Computed values

At the r2SCAN+rVV10 level, gadolinium-doped Hf0.75Zr0.25O2 in the polar Pca2_1 phase, Gd on 12.5% of cation sites with compensating V_O on 3.12% of O sites (stress-free, Hf21Zr7Gd4O62 SQS supercell, one configuration) (remark: not checked against measurements) shows a bulk modulus K (VRH) of 209 GPa and a modulus of rigidity (Hill average) of 92 GPa.
At the r²SCAN level, Ti substituting for Sc at the coincidence interface of Al3Sc(111) with N-terminated TiN(111) (most stable site, one solute atom per 0.87 nm², matched at 1:4 surface cells, rotated by 0°, TiN strained by -3.4% and -3.4%) (remark: an idealized interface, with no sites tried inside the TiN) shows a smallest Ti-N spacing around the Ti solute of 2.14 Å, a smallest Ti-Al spacing around the Ti solute of 2.75 Å and a Ti solute Voronoi volume of 12.8 Å³.
According to optB88-vdW//rev-vdW-DF2, the dissociation of adsorbed CH3CH2I into adsorbed CH2CH2I and H on CH2CHCH2-precovered Ru(0001) (2.9 CH2CHCH2 per nm²) (surface cell area 1.02 nm²) (remark: not checked against measurements; an adsorbed state may be short-lived) has a reaction energy for separately adsorbed reactants and products of 0.63 eV.
According to r²SCAN, a Ga dopant on an Al site complexed with a missing Al atom in wurtzite AlN (space group P63mc, hexagonal) (N↑ − N↓ equivalent to 2 μB at q = +1 and 3 μB at q = 0) (remark: may be a broken-symmetry spin state; such values missed their lab check) has a photoluminescence linewidth at 0 K for recombination of a conduction-band electron with the defect in charge state +1 of 0.43 eV.
At the RPBE//r2SCAN+rVV10 level, the reaction MoOCl4 → MoOCl3* + Cl* (dissociative adsorption) on bare Cu(111) (0.88 nm² cell) (remark: r2SCAN+rVV10 missed its lab check on barriers; a higher saddle may lie on the way; the saddle covers only a later part of the step; the saddle covers only part of the step) shows a reverse activation energy of 0.07 eV.
According to r²SCAN, an In atom (bonded to 6 O; 3.86 Å from the defect) at an O vacancy (charge 0; the missing O was bonded to 1 Ga and 3 Zn; nearest metals Zn at 1.7 Å, Zn at 1.7 Å, Zn at 1.9 Å, Ga at 2.1 Å and Ga at 3.3 Å) in non-crystalline In–Ga–Zn oxide with [In]:[Ga]:[Zn] = 1:3:6 (remark: such values missed their lab check, which had only other elements; a learned potential made the glass) has a ¹¹⁵In C_Q of 178 MHz and a η (EFG) of 0.29.
According to r2SCAN+rVV10, the reaction SiH3CH3(g) → SiH2CH3* + H* (dissociative adsorption) at two neighbouring top atoms (bare Si and bare Si) on otherwise H-terminated 4H-SiC(0001) (0.98 nm² surface cell) (remark: its electronic state is in doubt) has a ZPE contribution to the overall reaction energy, from the separated reactants to the product of 0.09 eV.
According to HSE06 on r2SCAN geometries, an O atom (bonded to 3 In; to 4 In without the defect; 1.62 Å from the defect) at an O vacancy (charge +2; the missing O was bonded to 3 In; nearest metals In at 2.1 Å, In at 2.2 Å, In at 2.4 Å, In at 2.8 Å and In at 3.3 Å) in non-crystalline In2O3 (remark: such values missed their lab check; a learned potential made the glass) has a ¹⁷O NMR quadrupolar coupling parameter C_Q of 4.79 MHz.
According to HSE06, Al on Hf's site next to W on Hf's site in monoclinic HfO2 (space group P21/c) (charge -1, spin 1, about C1 symmetry, nucleus: Hf with 7 O at 2.02 to 2.32 Å, 3.35 Å from the atom with the most spin) (remark: hardly checked against measurements for such a metal; the isotropic part lacks core polarization) has a ¹⁷⁷Hf A-tensor eigenvalue of smallest magnitude of 5.50 MHz, a hafnium-177 hyperfine interaction tensor eigenvalue with the middle absolute value of 5.87 MHz and a largest-magnitude principal value of the ¹⁷⁷Hf hyperfine tensor of 6.17 MHz.
At the harmonic transition-state theory on RPBE//rev-vdW-DF2 level, the elementary step cyclo[C(CH3)(SiCl3)CHCHCHCH]* → MeCp* + SiCl3* on ScSi(010) with mixed Sc/Si termination (cell axes ordered c < a < b) (remark: the path may rise further; the barrier may be far too high, as the path may not begin at the reactant's lowest pose; only an estimate, as no saddle converged; the reactant is unbound in this method, so this means little) shows a log10(k1/s⁻¹), forward step, T = 200 °C of 10.3, a log10(k1/s⁻¹), forward step, T = 300 °C of 10.8 and a log10(k1/s⁻¹), forward step, T = 400 °C of 11.1.
According to transition-state theory on HSE06-D3(BJ)//r2SCAN+rVV10, the etch step CH3Cl(g) → CH3 (on 1 O) + Cl (on 3 Y) (CH3Cl breaking its C-Cl bond) on bare bixbyite Y2O3(111) (1.94 nm² cell) (remark: not checked against measurements; a lower path may exist) has a log10 of the rate of passage through the TS in s⁻¹ per free site from the gas-phase reactant at 1 Torr and 250 °C of -4.6, a log10 of the rate of passage through the TS in s⁻¹ per free site from the gas-phase reactant at 1 Torr and 600 °C of -1.5, a decadic logarithm of the barrier-crossing rate constant in s⁻¹ from the adsorbed state at 25 °C of -14.3, a decadic logarithm of the barrier-crossing rate constant in s⁻¹ from the adsorbed state at 250 °C of -2.7 and a decadic logarithm of the barrier-crossing rate constant in s⁻¹ from the adsorbed state at 600 °C of 3.5.
At the transition-state theory on PBEsol with r2SCAN+rVV10's prefactor level, a single silver adatom at the B-type step edge, with its triangular microfacet, on aluminum (111) (remark: the same calculation in r2SCAN+rVV10 missed its lab check on barriers) shows a rate constant k(25 °C) per path for hops along the step's lower edge of 26000 s⁻¹, a rate constant k(100 °C) per path for hops along the step's lower edge of 1e+06 s⁻¹, a rate constant k(250 °C) per path for hops along the step's lower edge of 6.5e+07 s⁻¹ and a rate constant k(400 °C) per path for hops along the step's lower edge of 6.6e+08 s⁻¹.
According to r²SCAN, interstitial Au in wurtzite BeO (space group P63mc) has a net atomic charge of Au from Bader analysis, defect charge state +4 of 1.35 e, a net atomic charge of Au from Bader analysis, defect charge state +3 of 1.09 e, a net atomic charge of Au from Bader analysis, defect charge state +2 of 0.75 e and a net atomic charge of Au from Bader analysis, defect charge state +1 of 0.23 e.
According to r²SCAN, an In atom (bonded to 5 O at 2.12 to 2.22 Å) (the higher in coupling of 2 such) in amorphous InGaO_x (In/Ga = 3/1) (quenched structure 8, no defects) (remark: such values missed their lab check, which had only other elements; a learned potential made the glass) has a ¹¹⁵In C_Q of -130 MHz and a η (EFG) of 0.72.
At the ωB97M-V/SMD//B3LYP-D4 level, transition state 2 for Zr-N bond breaking by aqueous H3PO4 in the oxidized Zr-nitride surface model cluster Zr(OH)3-NHZr(OH)3 (3 further explicit waters, etchant at 1 mol/L, a path on which the metal first binds the new group; at this point: Zr-N breaks) shows a WBI(Zr–N_leaving) of 0.05, a central Zr atomic charge (IAO) of 1.77 e and an IAO charge q(N) of the leaving atom of -0.96 e.
At the DD-PBE0 on HSE06 geometries level, a Fe dopant on a Ga site complexed with an In dopant on a Ga site in β-Ga2O3 (space group C2/m, monoclinic) (charge +1, spin 2, on the Ga site with 6 O at a mean 2.00 Å and the Ga site with 6 O at a mean 2.00 Å, about C1 symmetry, nucleus: O with 3 Ga at 1.86 to 2.07 Å and 1 Fe at 2.10 Å, 2.1 Å from the atom with the most spin) (remark: the ground state is unsure) shows an isotropic hyperfine parameter a for ¹⁷O of -13.2 MHz, an anisotropic ¹⁷O hyperfine coupling constant b (A∥ = a + 2b) of -4.51 MHz, a quadrupolar coupling constant χ of oxygen-17 of -2.41 MHz and a net unpaired spin inside the atomic Voronoi polyhedron of 0.097 electrons.
At the LAK ΔSCF on r2SCAN geometries level, an In atom (with a share of the trapped electrons; neighbours O at 2.11, 2.18 and 2.21 Å; nearest metal In at 2.88 Å; 1.95 Å from the defect) at an O vacancy holding one H (charge -1; as H on metal; the missing O was bonded to 3 In; nearest metals In at 1.9 Å, In at 2.0 Å, In at 2.4 Å, In at 3.0 Å and Ga at 3.5 Å) in non-crystalline In–Ga–Zn oxide with [In]:[Ga]:[Zn] = 3:2:1 (remark: not checked against measurements; a learned potential made the glass; metals trap two of the electrons, and in HSE06 such forms are almost never as stable as charge +1; without the cell's charged background, about 0.2 eV higher per unit of positive charge) shows an In 3d core-level binding energy shift relative to the In average in the defect-free film of -0.18 eV.
According to HSE06-D3(BJ)//r2SCAN+rVV10, the etch step *W + *OH + HF(g) → *W-F + H2O(g) (HF turning OH into H2O; once the site has reacted with 1 HF) on bare monoclinic WO3(001) (1.08 nm² cell) (remark: not checked against measurements) has an adsorption energy of the unreacted molecule (negative = exothermic) of -0.49 eV, an overall reaction energy, separated reactants to separated products of 1.37 eV, an overall reaction energy at the most favorable site found, separated reactants to separated products of 0.09 eV and an energy of reaction from the isolated reactants to the adsorbed products, without desorption of -0.66 eV.
At the binary-encounter-Bethe (BEB) theory on G0W0 levels//ωB97X-D3(BJ) level, gaseous ZnEt2(py) (name: diethyl(pyridine)zinc) (remark: not checked against measurements) shows a total electron-impact ionization cross section at 8 eV of 0.00296 Å², a total electron-impact ionization cross section at 10 eV of 0.553 Å², a total electron-impact ionization cross section at 12 eV of 1.65 Å², a total electron-impact ionization cross section at 15 eV of 4.71 Å², a total electron-impact ionization cross section at 20 eV of 10.5 Å² and a total electron-impact ionization cross section at 30 eV of 19.2 Å².
According to r²SCAN, an O atom (bonded to 1 Ga and 3 Zn; 2.69 Å from the defect) at an O vacancy (charge +2; the missing O was bonded to 1 Ga and 2 Zn; nearest metals Ga at 2.4 Å, Zn at 2.7 Å, Zn at 2.7 Å, Zn at 2.7 Å and Zn at 2.8 Å) in amorphous GaZnO_x (Ga/Zn = 1/5) (remark: such values missed their lab check; a learned potential made the glass) has a ¹⁷O NMR quadrupolar coupling parameter C_Q of -2.46 MHz and a η (EFG) of 0.24.
According to LAK on r2SCAN geometries, arsenic-doped Si3Ge (P-4m2) containing 1.9×10²⁰ cm⁻³ of substitutional As_Si (0.521% of that sublattice) (ordered alloy host, neutral dopants in a periodic supercell, site with 2 Si and 2 Ge neighbors, lattice fixed at undoped r2SCAN values, C2v site, without spin-orbit coupling) (remark: the same calculation in HSE06 missed its lab check; another form is close in energy, and other methods may prefer it) has a m_opt,∥c (undoped host, RBA, matched electron concentration) of 0.315 m0 and an optical effective mass perpendicular to the c axis (undoped host, rigid bands, same electron concentration) of 0.557 m0.
At the r2SCAN with HSE06 band edges level, a Pt dopant on a Zr site in ordered Hf0.5Zr0.5O2 (space group P21, monoclinic) (ordered compound, μi set to the pure elements) (remark: not checked against measurements) shows a midgap formation energy of 10.56 eV and a stable charge state q at midgap EF of -1 e.
According to DD-r2SCAN, Ga on the As site in zincblende GaAs (N↑ − N↓ equivalent to 0 μB at q = 0 and 1 μB at q = -1) (remark: the spin is unsure; such values missed their lab check) has a reorganisation energy λ for q = 0, starting at the q = -1 equilibrium geometry of 0.13 eV, a Huang–Rhys factor in charge state 0, starting from the geometry of charge state -1 of 11, a ħω_eff, charge state q = 0, along the 0/-1 configuration coordinate of 11 meV, a reorganisation energy λ for q = -1, starting at the q = 0 equilibrium geometry of 0.31 eV, a Huang–Rhys factor in charge state -1, starting from the geometry of charge state 0 of 15 and a ħω_eff, charge state q = -1, along the 0/-1 configuration coordinate of 20 meV.
According to HISS, a Si_3≡C• defect near the interface of SiO2 on the polar faces of 4H-SiC (0.8 Å into the 4H-SiC from interface 2, the C face, (000-1), of 4H-SiC against SiO2, total charge 0, reaction: C• + NH3 → C-NH2 + H) (remark: one path at one site in one model; not checked against measurements) has a forward energy barrier of 2.07 eV, a reverse activation energy of 1.00 eV and an EFS − EIS of 1.07 eV.